Computed values

HfTa₃Mo₄ (P4/mmm); PET-OMat-S (machine-learned potential); formation energy: -0.13 eV per atom
LiSmPd₂P₂ (P3̄m1), ε_[11̄00] = -2.4%, uniaxial; PBEsol; mean transverse strain: 0.881 %
CoNiAg2 (P-6m2); HSE06 (remark: doubtful: the cell isn't fully relaxed); volume: 15.3 Å³ per atom
Co₄Ru₅ (I4/mmm); PBEsol; density of states within about 0.2 eV of the Fermi level: 1.207 states/eV per atom
Sr₃Ru₂S₇ (I4/mmm); PBEsol; density of states within about 0.4 eV of the Fermi level: 0.800 states/eV per atom
As2STe2 (R-3m); rev-vdW-DF2; volume: 25.6 Å³ per atom
Ag₂SiSe₃ (P2₁/c); HSEsol; calculated smallest direct gap: 1.722 eV
PbGe₃ (P4̄m2), -0.5% isotropic strain within the (110) plane; WC; volume: 26.9 Å³ per atom